Simulation summary

formula; system; theory; remark; energy change from the stoichiometric interface (relative to N2 at 0 K, uncorrected) [eV per N removed]
wurtzite Al0.67Sc0.33N(0001) film sandwiched between two W(110) electrodes under short-circuit boundary conditions; 8 cation planes thick, ordered alloy with zigzag chains of the rarer cation, bcc W strained to fit the film, abrupt single-domain model, with 1/3 N removed for each outermost cation at its top interface, polarized away from the top interface; PBEsol with a finer k-mesh on r2SCAN+rVV10 geometries; "not checked against measurements; includes any change in the interface's reconstruction"; 1.86